Simulation summary

compound & symmetry & system & theory & result \\
\hline
TaCo5 & Cmmm & no spin & GAM & average DOS within approximately ±0.4 eV of the Fermi level 1.736 states/eV per atom \\
La$_{2}$W & I4/mmm & - & PET-MAD-S 1.6 (machine-learned potential) & ΔH$_{f}$ 0.6 eV atom⁻¹ \\